| compound | symmetry | method | result |
|---|---|---|---|
| Ta5Mn24 | I-43m | r²SCAN | volume per atom 14.1 Å³/atom |
| Zr2FeRh | Fm-3m | r2SCAN with spin–orbit coupling | spin magnetisation 0.18 T |
| SrVO3 | P-1 | r2SCAN+U | average spin moment per V atom including induced moments 1 μ_B |
| Tl3Ac2ScSe6 | C2/m | r2SCAN+rVV10 | electric field gradient Vzz at Sc 1.03 ×10²¹ V/m²; (Vxx − Vyy)/Vzz at the Sc site 0.22; unsigned quadrupole coupling constant (QCC) of Sc 5.50 MHz; highest pure quadrupole resonance frequency of scandium 1.17 MHz; electric field gradient Vzz at Ac 11.9 ×10²¹ V/m²; (Vxx − Vyy)/Vzz at the Ac site 0.29 |
| Ti6Co2Ni | Fmmm | r²SCAN | saturation magnetic polarisation Js 0.14 T; spin polarization at the Fermi level 21 % |
| Ba2SrGe2 | C2/c | r²SCAN | bulk modulus B 24 GPa |
| Mg3MnSe4 | P-43m | r2SCAN+rVV10 | Mn–Se nearest-neighbor distance 2.54 angstrom; Mg–Se nearest-neighbor distance 2.56 angstrom |
| GdTa3O9 | C2/m | r2SCAN shifted to the HSE06 gap | refractive index in the long-wavelength limit 2.19; ε∞ 4.80; optical constant n at 589 nm 2.24; zero-frequency electronic birefringence Δn(0) 0.102; optical birefringence at 589 nm 0.117; Abbe value 31 |
| Mg3Zr2TaN6 | C2/m | r²SCAN | theoretical Eg (with SOC) 0.00 eV |
| cobalt digermanide (CoGe2) | Pnnm | r²SCAN | elastic stiffness constant C11 150 GPa; elastic stiffness constant C12 92.4 GPa; elastic stiffness constant C13 90.4 GPa; elastic stiffness constant C22 269 GPa; elastic stiffness constant C23 56.2 GPa; elastic stiffness constant C33 130 GPa |
| GaVMo3S8 | R3m | r²SCAN | Curie point temperature 132 K; magnetic transition temperature (MFA) 168 K; Curie–Weiss θ 168 K; energy width of the spin-wave spectrum 59 meV; spin-wave stiffness 334 meV Å²; exchange stiffness parameter 1.1 pJ/m |
| LaMg7Cu5 | Imm2 | r²SCAN | theoretical energy gap 0.00 eV |
| La6Al2CO | Fm-3m | r²SCAN | E_f -0.91 eV/atom |
| Ca2RhPd | P4/mmm | r²SCAN | electric field gradient Vzz at Ca 0.80 ×10²¹ V/m²; (Vxx − Vyy)/Vzz at the Ca site 0.19; unsigned quadrupole coupling constant (QCC) of Ca 0.793 MHz; highest pure quadrupole resonance frequency of calcium 0.169 MHz; electric field gradient Vzz at Rh -0.90 ×10²¹ V/m²; (Vxx − Vyy)/Vzz at the Rh site 0.00 |
| La3Ga2CrO9 | P-3m1 | r2SCAN+U | unsigned quadrupole coupling constant (QCC) of Cr 0.357 MHz; highest pure quadrupole resonance frequency of chromium 0.180 MHz |
| BaPtGe | P213 | r²SCAN | unsigned quadrupole coupling constant (QCC) of Ge 46.5 MHz; highest pure quadrupole resonance frequency of germanium 7.75 MHz |
| CsNaPtCl6 | P312 | r2SCAN+rVV10 | electron density-of-states effective mass 10 m_e; conduction band effective density of states Nc at 300 K 8.2e+20 per cm³; energy difference between the first and second conduction bands 0.03 eV; mh* 9.1 m_e; hole density-of-states effective mass 14 m_e; effective valence band density of states (300 K) 1.3e+21 per cm³ |
| BaCaLa2In4 | R-3m | r²SCAN | E_f -0.55 eV/atom |
| UBr4F | I4/m | r2SCAN+rVV10 | electron effective mass m* 20.00 m_e |
| LaCu3S3 | R-3 | HSE | theoretical energy gap 2.01 eV |
| Y2PtSb | Amm2 | r2SCAN+rVV10 | E_f -1.27 eV/atom |
| CaLu2O4 | Pnma | r²SCAN | electric field gradient Vzz at Ca 1.09 ×10²¹ V/m²; (Vxx − Vyy)/Vzz at the Ca site 0.47; unsigned quadrupole coupling constant (QCC) of Ca 1.07 MHz; highest pure quadrupole resonance frequency of calcium 0.225 MHz |
| schaurteite (Ca3Ge(SO4)2(OH)6·3H2O) | - | r²SCAN | average Bader volume of Ca 11.9 Å3; average Bader volume of Ge 6.1 Å3; average Bader volume of H 1.9 Å3; average Bader volume of S 3.5 Å3; average Bader volume of O 15.6 Å3 |
| Sc3Te4 | R3m | r2SCAN+rVV10 | Sc–Te nearest-neighbor distance 2.82 angstrom |